Computed values

KSrRhH₆ (F-43m) | LDA | calculated lowest direct bandgap: 2.929 eV
Pd₂Au₂Al (I4/mmm) | r2SCAN | density of states within about 0.2 eV of the Fermi energy: 0.278 states/eV per atom